Calculated properties

* amorphous 2:1:3 indium-gallium-zinc oxide, Zn atom (bonded to 4 O; 2.93 Å from the defect) at an O vacancy holding one H (charge +1; as H on metal; the missing O was bonded to 1 Ga and 2 Zn; nearest metals Ga at 1.8 Å, Zn at 1.9 Å, Zn at 2.1 Å, Zn at 2.9 Å and Ga at 3.3 Å): LAK on r2SCAN geometries (remark: such values missed their lab check; a learned potential made the glass) zinc-67 quadrupolar coupling C_Q 33.7 MHz
* amorphous InGaZnO4 with a surface OH density of 6.9 nm⁻², band of the bend of OH bonded to Ga (mixed with the bend of OH bonded to Ga and In; bend of OH bonded to two Zn; one mode per cell) at the reacting site after the step O-AlCl2* + H2O → O-AlCl(OH)* + HCl (earlier: AlCl3 monomer binds at O-H and loses Cl as HCl), 1.2 nm² surface cell: r2SCAN+rVV10 (remark: not checked against measurements; one small patch, and a learned potential made the glass; noisy force constants; the product may have lower forms) surface-normal component of the infrared intensity per cell 11 km/mol
* m-hafnium oxide, Mg replacing Hf paired with Y replacing Hf, charge 0, spin 1/2, about C1 symmetry, nucleus: Y with 7 O at 2.16 to 2.39 Å, part of the defect, 3.23 Å from the atom with the most spin: PBEsol on HSE06 geometries Voronoi spin population of the atom 0.004 electrons
* gaseous BBr3(NHMe2), name: tribromo(dimethylamine)boron: binary-encounter-Bethe (BEB) theory on Hartree-Fock orbitals with an ωB97M-V threshold (remark: not checked against measurements) incident electron energy at maximum ionization cross section 67 eV
* Sb substituting for one Ti atom 0.6 Å beneath the Si/Ti-terminated (131) surface of C54 TiSi2, c > b > a cell setting, Sb does not stay on the site when relaxed: rev-vdW-DF2 (remark: this method missed its lab check on pure metals) formation energy of substitutional Sb at the Ti site relative to SbH3(g) − 3/2 H2(g) and Ti(s) 0.60 eV, energy of the impurity at this site relative to the same kind of site 4.6 Å deep (negative means more stable here) -2.47 eV
* wurtzite gallium nitride [P63mc], In replacing Ga paired with Si replacing Ga, charge +1, C1 symmetry, local vibrational mode: the 6th highest of 7, in a phonon gap: DFT (r2SCAN) (remark: its lab check passed, but had no case like this) change in harmonic wavenumber when the defect's silicon-28 atom is replaced by silicon-30 -5.8 cm-1
* amorphous indium-zinc oxide (1:3 In:Zn), In atom (with a share of the trapped electrons; neighbours O at 2.14, 2.20, 2.21 and 2.38 Å; nearest metal Zn at 2.81 Å; 1.89 Å from the defect) at an O vacancy with one H 2.2 Å away (charge -1; as H on metal; the missing O was bonded to 1 In and 3 Zn; the metals nearest to the vacant site are Zn at 1.6 Å, In at 1.9 Å, Zn at 2.1 Å, Zn at 2.2 Å and Zn at 3.2 Å): LAK ΔSCF on r2SCAN geometries (remark: not checked against measurements; a learned potential made the glass; the structure isn't a minimum in HSE06; it may ionize in a larger cell; metals trap two of the electrons, and in HSE06 such forms are almost never as stable as charge +1; without the cell's charged background, about 0.2 eV higher per unit of positive charge) In 3d core-level shift (CLS) from the mean In binding energy in the pristine film -0.52 eV
* reaction of adsorbed Ru(acac)3 with adsorbed O to Ru(acac)2* + CH3C(O)2CHC(CH3)O* on Ru(10-11), acac: acetylacetonate: rev-vdW-DF2 (remark: this method missed its lab check; close to its periodic image, so may depend on the cell's size; the saddle is only one stage's, and another may be higher; the barrier may be far too high, as the path may not begin at the reactant's lowest pose; DFT didn't follow the whole path) ETS − EIS, with the reactants adsorbed separately as the initial state 1.94 eV
* single Ru atom adsorbed on a pseudomorphic Cu bilayer on W(110): DFT-PBEsol (remark: not checked against measurements; the adatom is metastable, as it's lower once it enters or rearranges the surface; it may sink or react before it hops; the adatom is partly embedded, or the surface buckles under it; probably depends on the cell's size; functionals disagree on its spin; the added element's arrangement is assumed) ΔE_hop, easy direction 0.411 eV
* MoF6* dissociation into MoF5* and F* on the Si-terminated (112) surface of tetragonal MoSi2 with 6.5 preadsorbed Cl atoms per nm², supercell area of 1.24 nm²: harmonic transition-state theory on rev-vdW-DF2 (remark: this method missed its lab check on clean surfaces' barriers; the surface itself rearranges; the layer rearranges into a higher form than its reference, and a lower one may exist; may include a further rebuilding of the surface; any barrier to entering the layer is left out; may be too fast, as any rise to the separated fragments isn't counted) log10(sr) at 300 °C, with sr the reactive sticking coefficient without blocking by the layer 0.0
* cubic magnesium oxide [Fm-3m], F replacing O paired with F replacing O, charge +1, spin 1/2, about D2h symmetry, nucleus: O with 6 Mg at 2.02 to 2.14 Å, 2.02 Å from the atom with the most spin, mean of 4 alike: hybrid DFT (HSE06) (remark: this charge is never the stable one) principal component of A(¹⁷O) with the smallest absolute value -21.8 MHz, intermediate-magnitude principal value of the ¹⁷O hyperfine tensor -21.8 MHz, ¹⁷O HFC principal value Aii (greatest in magnitude) -23.6 MHz, core contribution to the ¹⁷O Fermi contact term -0.19 MHz
* the gas-phase protolysis Ru(EtCp)(dmpd) + HCOOH → Ru(HCOO)(dmpd) + EtCpH, EtCpH: 1-ethylcyclopentadiene, dmpd: 2,4-dimethylpentadienyl: ωB97X-D3(BJ) reacting Ru-C bond length in reactant 1 2.18 Å, Mayer bond order (MBO) of the reactive Ru–C bond in the first reactant 2.23, atomic charge of Ru in the first reactant from Hirshfeld population analysis 0.34 e, H–O bond length (reacting bond, second reactant) 0.97 Å, BO_Mayer(H–O) of the reacting bond in reactant 2 0.95
* α-cristobalite SiO2(101) surface with 4.9 single silanol groups per nm², band of the C-O stretch of CO bonded to Ru (the higher in wavenumber of 2 such; one mode per cell) at the reacting site before the step O-Ru(C5H5)(CO)2* + H2O → O-Ru(OH)(CO)2* + CpH (earlier: RuCpEt(CO)2 binds at O-H and loses Et as C2H6), 1.6 nm² surface cell: rev-vdW-DF2 (remark: not checked against measurements) surface-normal component of the infrared intensity per cell 0.3 km/mol
* bare cubic TaN(100), distorted, C atom (bonded to 3 H and Pt, and to Ta of the surface) of intact adsorbed Pt(MeCp)Me3, coverage 0.65 per nm²: r2SCAN+rVV10 (remark: the thin slab distorts; the surface is metastable, as it has a lower form; partly dissociated, with a bond stretched by over 18%) smallest bond length d(C–H) 1.09 Å, longest C–H bond 1.12 Å, C–Pt bond length 2.12 Å, distance from adsorbate C to the bonded surface Ta atom 2.77 Å, height above the topmost non-hydrogen atom of the adsorbate-free surface 2.0 Å
* Ir(acac)3* → Ir(CH3C(O)CC(CH3)O)(acac)2* + H* on Ir(211) with 5.5 H nm⁻² preadsorbed, 1.82 nm² cell, acac: acetylacetonate: r2SCAN+rVV10//rev-vdW-DF2 (remark: the same calculation in rev-vdW-DF2 missed its lab check on clean surfaces' barriers; any barrier to entering the layer is left out) apparent activation energy relative to the gas-phase reactant -1.70 eV
* Os [P63/mmc], Mn migration by the vacancy mechanism, on Os's site, paired with a vacancy of Os: RPBE on r2SCAN geometries μ(Mn) in the lowest-energy state 2.20 Bohr magnetons
* amorphous In-Ga-Zn oxide (In:Ga:Zn = 3:2:1), O atom (bonded to 2 In, 1 Ga and 1 Zn; 3.89 Å from the defect) at an O vacancy (charge +2; the missing O was bonded to 2 In, 1 Ga and 1 Zn; nearest metals Ga at 2.0 Å, In at 2.1 Å, Zn at 2.2 Å, In at 2.2 Å and In at 3.4 Å): LAK on r2SCAN geometries (remark: such values missed their lab check; a learned potential made the glass) ¹⁷O quadrupolar coupling constant C_Q -3.07 MHz
* a-GeSe, reaction Ge-Ge + HF → Ge-F + H-Ge of one molecule with one Ge-Ge bond, reaction at one typical bond 2.5 Å long, with 2 Se and 2 Ge around the attacked germanium and 2 Se and 2 Ge around the outgoing one, whose remaining bonds lie 92°, 99° and 144° from the reacting bond: PBE0-D3(BJ) on r2SCAN+rVV10 geometries (remark: a learned potential made the glass) calculated E_LUMO − E_HOMO at Γ for the starting cell without the molecule 1.97 eV, calculated Eg (supercell, Γ, pre-reaction complex) 1.98 eV, calculated Γ-point band gap of the cell at the transition state 2.03 eV, calculated Eg(Γ) of the product cell 2.02 eV
* zinc-blende gallium arsenide [F-43m], B replacing Ga paired with a Ga-on-As antisite, charge -1, spin 1/2, about Cs symmetry, nucleus: As with 4 Ga at 2.46 Å, 8.01 Å from the atom with the most spin, mean of 2 alike: hybrid DFT (HSE06) (remark: the isotropic part lacks core polarization; in a test radical the isotropic part was over 25% off the all-electron value) ⁷⁵As isotropic hfcc 14.7 MHz, b(⁷⁵As) (anisotropic hf term, A∥ = a + 2b) 7.99 MHz
* H diffusion along the coincidence interface of Cu(111) with C-terminated 3C-SiC(-1-1-1), coincidence-site match of 13:9 surface cells, θ = 13.9°, SiC strain -1.4%, -1.4%: DFT-PBEsol (remark: the same calculation in r2SCAN missed its lab check; an idealized interface) H_i migration barrier, [-101] direction 0.37 eV, H_i migration barrier, [1-21] direction 0.37 eV
* monoclinic zirconia, Nb replacing Zr, charge 0, spin 1/2, about C1 symmetry, nucleus: Zr with 7 O at 2.04 to 2.28 Å, 3.32 Å from the atom with the most spin: hybrid DFT (HSE06) Voronoi spin population of the atom 0.001 electrons, PAW-sphere s spin population of the atom 0.001 electrons
* Si(100)-(2×1), with one Cl on each dimer atom, C atom (in C6H18AlN3; bonded to 3 H and N; C-N 1.44 Å; one of 4 alike) of reacted Al(NMe2)3 (turned into C6H18AlClN3 (with Cl from the slab, on Si)), coverage 0.85 per nm²: HSE06 ΔSCF on r2SCAN+rVV10 geometries (remark: its lab check passed, but had no case like this; other products may be lower) C 1s core ionization energy (relative to the vacuum level of the surface with no adsorbate, calibrated using one experimental peak) 289.92 eV
* Y at the Σ5 (001) twist grain boundary in fcc Cu, substituting on the most compressed Cu site, one solute atom per 0.64 nm²: DFT (r2SCAN) (remark: this method missed its lab check) dopant or impurity segregation energy, bulk Cu substitutional site as zero (negative if trapped) -1.27 eV
* gas-phase protonolysis TS for Nb(NH2)2Cl3 + NH3 → Nb(NH2)3Cl2 + HCl, singlet reaction channel: ωB97X-D3(BJ) Nb-Cl distance (breaking bond) 3.63 Å, Nb-Cl Mayer bond order (breaking bond) 0.13, H-N distance (breaking bond) 1.44 Å, H-N Mayer bond order (breaking bond) 0.28, length of the developing niobium–nitrogen bond 2.08 Å, Mayer's bond order for the nascent niobium-nitrogen bond 0.86
* amorphous indium-gallium oxide (1:2 In:Ga), O atom (bonded to 2 In and 2 Ga at 1.89 to 2.34 Å), quenched structure 8, no defects: r2SCAN with semicore states (remark: such values missed their lab check; a learned potential made the glass) ¹⁷O quadrupolar coupling constant C_Q -2.99 MHz
* amorphous gallium-zinc oxide (1:1 Ga:Zn), Ga atom (bonded to 4 O; 3.09 Å from the defect) at an O vacancy (charge 0; the missing O was bonded to 2 Ga and 1 Zn; nearest metals Zn at 1.4 Å, Ga at 1.7 Å, Ga at 3.0 Å, Ga at 3.1 Å and Ga at 3.4 Å): LAK on r2SCAN geometries (remark: such values missed their lab check; a learned potential made the glass) ⁷¹Ga C_Q 20.8 MHz
* α-alumina, Ge replacing Al, M_tot = 0 μ_B at q = +1, M_tot = 1 μ_B at q = 0: HISS (remark: one charge is never the lowest (negative U); this method missed its lab check) (1+/0) donor level above the valence band 6.79 eV, (1+/0) donor level below the conduction band 2.65 eV
* cubic tantalum [Im-3m], Fe_i diffusion: RPBE on r2SCAN geometries (remark: the same calculation in r2SCAN missed its lab check) height of the highest saddle point above the substitutional configuration of the diffusing atom 2.70 eV
* AlN(10-10) with 1 ML NH2 atop surface Al and 1 ML H atop surface N (one per site), band of the C-C stretch of CH3 bonded to C (mixed with the rock of CH3 bonded to C; the higher in wavenumber of 2 such; 2 modes per cell) at the reacting site after the step N-H* + Hf(NEtMe)4 → N-Hf(NEtMe)3* + HNEtMe, 0.9 nm² surface cell: rev-vdW-DF2 (remark: the product may have lower forms) ω_harm (intensity-weighted mean) 1029 cm-1
* substitutional Cl on the O site in amorphous Ga-Zn-O (Ga:Zn = 2:1), on the oxygen site formerly bound to gallium at 1.94 and 2.13 Å and to zinc at 1.97 and 1.98 Å: HISS (remark: a learned potential made the glass; not checked against measurements; one site in one model) energy of reaction of ½Cl2 with the oxygen vacancy of charge 0 to give a filled site of charge +1 (Fermi level at the bottom of the conduction band, negative if energetically favourable) -1.66 eV, energy of reaction of ½Cl2 with the oxygen vacancy of charge +2 to give a filled site of charge +1 (Fermi level at the bottom of the conduction band, negative if energetically favourable) -3.03 eV
* diamond-cubic germanium [Fd-3m], Ti interstitial, at the measured lattice, charge +2, spin 1, about C3v symmetry, nucleus: Ge with 4 Ge at 2.44 to 2.45 Å, 6.19 Å from the atom with the most spin, mean of 6 alike: hybrid DFT (HSE06) (remark: the isotropic part lacks core polarization) smallest-magnitude principal value of the ⁷³Ge hyperfine tensor -1.36 MHz, ⁷³Ge hyperfine principal value A2 (ordered by magnitude) -1.38 MHz, ⁷³Ge principal hyperfine coupling constant (largest in magnitude) -1.57 MHz
* amorphous 2:1:2 indium-gallium-zinc oxide, O atom (bonded to 1 In, 1 Ga and 2 Zn; 3.73 Å from the defect) at an O vacancy with one H 3.5 Å away (charge -1; as H on metal; the missing O was bonded to 1 In, 1 Ga and 1 Zn; the metals nearest to the vacant site are Zn at 1.7 Å, In at 1.9 Å, In at 2.4 Å, Zn at 3.3 Å and In at 3.4 Å): HSE06 on r2SCAN geometries (remark: such values missed their lab check; a learned potential made the glass; it may ionize in a larger cell; metals trap two of the electrons, and in HSE06 such forms are almost never as stable as charge +1) ¹⁷O quadrupolar coupling constant C_Q 0.90 MHz